Formula & Space group & Functional & Remark & E_mix (ref. TaVSi2As2 and TaVSi2P2, both P4mm) [meV atom⁻¹] \\
\hline
TaVSi2AsP & P4mm & r2SCAN+SOC & doubtful: it includes the strain energy of another functional's geometry & 27.88 \\